Computed values

formula  space group  case  method  remark  result
third intermediate in the aqueous cleavage of the Ge-O bond of GeF3-OGe(OH)3 (a cluster model of GeO2) by H2O2 (keeping its O-O bond)  -  3 further explicit waters, etchant at 1 mol/L, associative path; at this point: adduct  ωB97M-V/SMD//B3LYP-D4  -  Ge–O(leaving group) Wiberg bond index 0.63; intrinsic atomic orbital (IAO) charge on the Ge center 1.80 e; net atomic charge of the leaving O from IAO population analysis -0.95 e
Cl/Si(100)-(2×1) at one Cl per dimer atom  -  reaction SiCl4 → SiCl3* + Cl* (opening one of the surface's Si-Si bonds), 1.18 nm² cell, gas at 10 Pa  transition-state theory on r²SCAN+rVV10  this method missed its lab check on sticking probabilities  Arrhenius activation energy at 250 °C, relative to the adsorbed state 3.85 eV; log10 of the prefactor of the reaction from the adsorbed state in s⁻¹ at 250 °C 12.1; log10 k_fwd (k_fwd in s⁻¹, adsorbed reactant) at 250 °C -25.0; log10(k_rev/s⁻¹) at 250 °C -3.0; log10 of the forward rate per site in s⁻¹ at 250 °C, ignoring the reverse reaction -34.8
HfO2(-111) (monoclinic, hydroxylated, 2.3 terminal OH nm⁻² + 2.3 bridging OH nm⁻²)  -  surface O atom (bonded to 2 Hf, and to C of the adsorbate; 0.9 Å below the adsorbate-free surface's top heavy atom) beside intact adsorbed MeCHO, coverage 0.76 per nm²  r²SCAN on r²SCAN+rVV10 geometries  a bond of the surface opens  initial-state Bader charge of O (no core hole) -1.24 e; final-state partial charge on O from Bader analysis, including the charge of the core hole -0.75 e
Pca2_1 Hf0.5Zr0.5O2:(La,Sc) with 6.25% La and 6.25% Sc on the cation sublattice and 3.12% charge-compensating V_O on the O sublattice  -  stress-free, one quasi-random Hf14Zr14La2Sc2O62 cell  r²SCAN+rVV10  the polar phase is strongly distorted  effective coordination number (ECN) of La 7.5; average bond distance of La to its bonded neighbors 2.435 Å; effective coordination number (ECN) of Hf 6.6; average bond distance of Hf to its bonded neighbors 2.130 Å; effective coordination number (ECN) of Zr 6.5; average bond distance of Zr to its bonded neighbors 2.139 Å
interstitial H near the interface of Si3N4 on the polar faces of GaN  -  2.5 Å into the amorphous Si3N4 from interface 2, the N face, (000-1), of GaN against Si3N4, bonded to 1 N at charge +1, bonded to 1 Si at charge -1  HISS  one site in one model; its depth differs with its charge; the same calculation in HSE06 missed its lab check  E(+1/-1) − EV, with EV of GaN 3.73 eV
ordered Hf0.5Zr0.5O2  P-1  Si(O) center, an ordered alloy, on the 2i site with 1 Hf + 2 Zr + 1 O neighbours at a mean 2.20 Å, with the pure elements as reservoirs  r²SCAN with HSE06 band edges  an unsure finite-size correction; not checked against measurements  energy of defect formation with the Fermi level at the gap centre 5.78 eV; lowest-formation-energy charge state at midgap 4 e
MoAl12  Im-3  r2SCAN structure  r²SCAN + Boltzmann transport with a constant mean free path  this method missed its lab check  ordinary RH at 295 K (low-field limit, negative if electron-like) -5.18 ×10⁻¹⁰ m³/C
low-density non-crystalline InGaZnO4 (mass density 5.53 g/cm³)  -  O vacancy holding one H (charge 0; as H on metal; the missing O was bonded to 3 In and 1 Ga; nearest metals In at 1.9 Å, Zn at 2.1 Å, In at 2.3 Å, Ga at 3.0 Å and Ga at 3.5 Å)  LAK on r²SCAN geometries  not checked against measurements; a learned potential made the glass; this form is never the stable one in HSE06  rms width of the whole ESR spectrum from In, Ga and H hyperfine coupling 398.5 mT; second-moment width √M2 of the full In, Ga and H ESR hyperfine envelope omitting the nucleus with the largest share of M2 52.3 mT; spin participation ratio (as a fraction of a cell of about 170 atoms) 0.047
Y2Si2O7 in the amorphous state  -  reaction Y-O + HF → Y-F + H-O of one molecule with one Y-O bond, at one 2.44 Å bond picked as typical, with the attacked Y bonded to 7 O, and the leaving O to 1 Si and 2 Y at angles of 102° and 136° to the bond  PBE0-D3(BJ) on r²SCAN+rVV10 geometries  the same calculation in r2SCAN+rVV10 missed its lab check on reaction energies; a learned potential made the glass; other bonds change too; the search is unsure in glasses with a metal; the molecule falls apart with no barrier  overall reaction energy from the free gas molecule and guest-free glass to the product (negative if downhill) -0.60 eV
gaseous RhF2  -  name: rhodium difluoride  ωB97M-V//ωB97X-D3(BJ)  the doublet is spin-contaminated, so the true gap may differ much  ΔE_elec (doublet − quartet) 0.48 eV
rutile SnO2  P42/mnm  C on Sn's site, neutral, C relaxed off the site, like an interstitial beside a vacancy  r2SCAN meta-GGA  -  C–O distance (6th nearest O among the neighbors of C and of its original site) 3.03 Å; C–O stretching force constant for the 6th nearest O among the neighbors of C and of its initial site -0.5 eV/Å²
the gas-phase dissociative electron attachment e⁻ + RhCp(thf) → RhCp⁻ + THF  -  thf: tetrahydrofuran  PBE0-D3(BJ)//ωB97X-D3(BJ)  not checked against measurements  thermochemical onset at 0 K 0.10 eV
α-cristobalite SiO2(101) with 4.9 single silanols per nm²  -  reaction O-Si(nPr)Cl2* + H2O + H2O → O-Si(nPr)Cl(OH)* + HCl + H2O (co-reactant's ligand exchange; following O-H* + Si(nPr)Cl3 → O-Si(nPr)Cl2* + HCl; the grafted Si is bonded to one O of the surface), 1.63 nm² cell  ωB97M-V//r²SCAN+rVV10 with a CCSD(T) cluster correction  not checked against measurements  pre-reaction co-adsorption energy of both molecules, negative for binding -1.09 eV; reaction energy from separated reactants to separated products -0.24 eV; reaction energy from separated reactants to adsorbed products, before desorption -0.96 eV; desorption energy E_des of both volatile products 0.72 eV
a-In–Ga–Zn–O with cation ratio In:Ga:Zn = 2:1:2  -  O atom (bonded to 1 In, 1 Ga and 3 Zn; 3.37 Å from the defect) at an O vacancy (charge 0; the missing O was bonded to 1 In and 2 Ga; nearest metals Ga at 1.2 Å, In at 1.9 Å, Ga at 2.1 Å, Ga at 3.3 Å and Zn at 3.4 Å)  r2SCAN meta-GGA  such values missed their lab check; a learned potential made the glass; it may ionize in a larger cell  electric quadrupole coupling constant C_Q of the O-17 nucleus -1.07 MHz; EFG asymmetry parameter η 0.81
titanium diboride  P6/mmm  Ag(Ti) center, rich limits set by the pure elements or spontaneous vacancies, ignoring other compounds  r2SCAN meta-GGA  not checked against measurements; may not be converged with the cell's size  heat of solution of bulk silver at the Ti-rich limit 6.97 eV; heat of solution of bulk silver at the B-rich limit 3.60 eV
a-In-Zn-O (cation ratio In:Zn = 1:1)  -  In atom (bonded to 6 O; 3.90 Å from the defect) at interstitial H (charge -1; as H on metal; nearest metals In at 1.7 Å, In at 1.9 Å, In at 2.7 Å, In at 2.8 Å and In at 3.4 Å)  r2SCAN meta-GGA  not checked against measurements; a learned potential made the glass; usually not the lowest form at this charge; without the cell's charged background, about 0.2 eV higher per unit of positive charge; with the core hole its sign may differ  initial-state In 1s core-level binding energy shift relative to the In average in the defect-free film 0.20 eV; defect-induced initial-state shift in the In 1s binding energy of the same atom 0.09 eV
Sr2Bi3  Pnna  r2SCAN structure, axes c < b < a  LAK + Boltzmann transport with a constant mean free path  the same calculation in r2SCAN missed its lab check; without dispersion, so weakly bound layers or chains may lie too far apart; so anisotropic that a polycrystal's value can lie far from the mean  nH(295 K) from the magnitude of the mean Hall coefficient 0.930 ×10²² cm⁻³; μH/λ at 295 K (mean free path λ in nm) 1.61 cm²/Vs
SiOC(CH3)(CHC(CH3)(O)) adsorbed on Ru(10-15)  -  -  RPBE//rev-vdW-DF2  the same calculation in rev-vdW-DF2 missed its lab check  E_f (vs. CH4(g), H2O(g), SiH4(g), H2(g)) 3.70 eV
halite-type GaN with erbium replacing 41.7% of the host cations  -  stress-free, one quasi-random Ga28Er20N48 cell  HSE06 on r²SCAN+rVV10 geometries  this method missed its lab check; 4f levels left out  theoretical energy band gap (counting any defect levels) 2.55 eV
zinc blende gallium phosphide  -  Ga(i) center, charge 0, spin 1/2, about Cs symmetry, nucleus: Ga with 3 P at 2.38 to 2.62 Å and 4 Ga at 2.67 to 2.76 Å, part of the defect, 2.67 Å from the atom with the most spin  DD-PBE0 on HSE06 geometries  this charge is never the stable one; the state is in doubt  local spin population from Voronoi analysis 0.049 electrons
Si-doped monoclinic HfO2 (P21/c) with 6.25% of cation sites substituted  -  clamped to the polar phase's (001) plane at -1% biaxial strain, in its own lowest orientation, one quasi-random Hf30Si2O64 cell  r2SCAN meta-GGA  not checked against measurements; the monoclinic phase is strongly distorted  energy relative to the polar orthorhombic Pca2_1 film -32.0 meV per formula unit
AlB2-type zirconium diboride  -  r2SCAN structure  r2SCAN meta-GGA  -  average Fermi velocity 9.63 ×10⁵ m/s
NH3* on NH-precovered Rh(111), 7.9 NH nm⁻²  -  1.01 nm² cell  optB88-vdW//rev-vdW-DF2  the same calculation in rev-vdW-DF2 missed its lab check on clean surfaces  E_ads (negative if bound) -0.36 eV
LiNbO3-type lithium tantalate  -  W(Li) center, in the growth that favours it most, with chemical potentials relative to the elements of 0 eV for W and -2.28 eV for Li  r²SCAN with HSE06 band edges  not checked against measurements  defect formation energy at the valence band maximum (q = +4) -12.70 eV; defect formation energy at the valence band maximum (q = +3) -9.22 eV; defect formation energy at the valence band maximum (q = +2) -5.53 eV; defect formation energy at the valence band maximum (q = +1) -1.35 eV; defect formation energy at the valence band maximum (q = 0) 3.03 eV; defect formation energy at the valence band maximum (q = -1) 7.39 eV
the aqueous cleavage of the Si-C bond of Si(OH)3-CH2CH2SiH3 (a cluster model of SiC or SiCO) by OH⁻  -  3 further explicit waters, etchant at 1 mol/L, associative path  ωB97M-V/C-PCM//B3LYP-D4  this method missed its lab check  Gibbs energy change ΔG for forming the prereaction complex from the separated reactants at 25 °C -14.5 kJ/mol; ΔG_TS1 relative to the sum of the isolated reactants (Si–O bond making, T = 25 °C) 47.4 kJ/mol; free energy ΔG of the reaction intermediate referenced to infinitely separated reactants (adduct, 25 °C) 29.2 kJ/mol; ΔG‡(TS2) with respect to the separated reactants for Si–C scission with H transfer at 25 °C 121.2 kJ/mol; Gibbs free energy change from the separated reactants to the product complex at 25 °C -103.9 kJ/mol
AlMe2(OiPr) adsorbed on Mo(110), with half a layer of O in threefold hollows (2×1)  -  coverage 0.89 per nm², intact  vdW-DF2  not checked against measurements; counts from the monomer, though the vapour can be largely dimers; at best metastable, as a reacted form is lower in r2SCAN+rVV10  adsorption energy E_ads (negative = exothermic) -1.80 eV
Ir  Fm-3m  free-standing 1.09 nm thick (110) film, 8 atomic layers, with 9.5 F atoms/nm² adsorbed in an ordered layer on the top face, 300 K, current along [001]  PBEsol on rescaled r²SCAN geometries  not checked against measurements; functionals differ widely on its moments  width-normalised Sharvin conductance GSh/W 12.6 G₀/nm; ballistic Landauer conductance per cross-sectional area G/A 0.898 ×10¹⁵ S/m²; ballistic conductance per unit area normalised by its bulk value 0.436; σ/σ_bulk (same constant τ) 0.194
one added water molecule (whole or as two hydroxyls) in amorphous In-Zn oxide (In:Zn = 1:3)  -  charge 0, as two hydroxyls, with O bonded to Zn at 2.00 Å, Zn at 2.20 Å, In at 2.30 Å, and O bonded to Zn at 2.04 Å, Zn at 2.15 Å, Zn at 2.19 Å  r2SCAN meta-GGA  a learned potential made the glass  highest harmonic vibrational frequency of the defect atoms (host fixed) 3744 cm⁻¹; average Bader charge of those O atoms -1.24 e
Gd-doped polar orthorhombic Hf0.5Zr0.5O2 (Pca2₁) with Gd on 6.25% of cation sites and charge-compensating vacancies on 1.56% of O sites  -  (001) film at +1% biaxial strain, one quasi-random Hf15Zr15Gd2O63 cell, uniform polarization reversal through the tetragonal structure  r²SCAN+rVV10  the tetragonal structure is no minimum here, so the path may pass by others; 4f levels left out  transition-state cell volume normalized per cation site 34.44 Å³; theoretical energy band gap (at the transition state) 4.05 eV
monoclinic gallium oxide  -  K(i) diffusion, path: the lowest for long-range travel along one line, charge +1  DFT (PBEsol)  not checked against measurements  migration barrier Em 0.29 eV
Si28B6P4O75 model of BPSG with three B and two P for every 14 Si  -  one Ne atom, at one cell's lowest site, centred 2.92 Å from the nearest atom of the undisturbed glass, closest contact Ne to O 2.93 Å  PBE0-D3(BJ) on r²SCAN+rVV10 geometries  not checked against measurements; the glass is a bond-switching model  dissolution energy (referenced to the free gas, negative if favorable) -0.08 eV
a-In-Ga-O (cation ratio In:Ga = 1:1)  -  O atom (neighbours Ga at 1.89 Å (which has 5 O), In at 2.02 Å (6 O), In at 2.19 Å (5 O)), defect-free, quenched sample 1, 1 eV broadening, energy scale calibrated to ZnO's measured peak  LAK with a full core hole on r²SCAN geometries  such values missed their lab check; a learned potential made the glass  O K-edge absorption threshold (taken at a cross-section of 0.25 Mb) 531.37 eV; centroid energy of the O K-edge absorption spectrum between 528 and 548 eV 538.63 eV; E_peak (O K-edge XAS, peak 1 of 4) 533.0 eV; position of the 2nd of 4 oxygen K-edge absorption peaks 536.2 eV; position of the 3rd of 4 oxygen K-edge X-ray absorption peaks 540.4 eV; E_peak (O K-edge XAS, peak 4 of 4) 542.5 eV